Simulation summary

DD-r2SCAN gives the titanium-vacancy pair (Ti_In–V_In) in bixbyite In2O3 [Ia-3, cubic] (on the In site with 6 O neighbours at a mean 2.18 Å and the In site with 6 O neighbours at a mean 2.19 Å, net spin 1 μB at charge -1 and 0 μB at charge -2, in a metastable form at charge -1) (remark: one charge is never the lowest (negative U); the host also self-traps holes; from an extrapolated curve; such barriers missed their lab check, and real ones can be far lower) a classical hole-capture energy barrier from the crossing of the configuration-coordinate curves, initial charge -2 of 0.26 eV.
PBEsol on rescaled r2SCAN geometries gives F bound to a monovacancy in Os [P6_3/mmc, hexagonal] (F next to 3 Os, including the vacancy's formation, F taken from HF with release of H2) (remark: not checked against measurements) a dissolution energy neglecting zero-point vibrations of 6.06 eV and a heat of solution with the ZPE correction calculated in r2SCAN of 6.01 eV.
ωB97M-V/C-PCM//B3LYP-D4 gives hydrolysis of the Si–O bond in the SiO2 cluster model Si(OSiH3)2(OH)-OH by H2O in aqueous solution (3 further explicit waters, in pure water, associative path) (remark: this method missed its lab check; the change with temperature is unreliable) a decadic logarithm of the Eyring–Polanyi rate per bond in s⁻¹ at 80 °C in neat water of -3.2 and a decadic logarithm of the Eyring–Polanyi rate per bond in s⁻¹ at 160 °C in neat water of -2.2.
PBEsol on r2SCAN geometries gives a silicon-on-osmium substitution (Si_Os) in OsAl [Pm-3m, cubic] (remark: not checked against measurements) a solution energy of Si relative to bulk Si and bulk Os of 0.52 eV.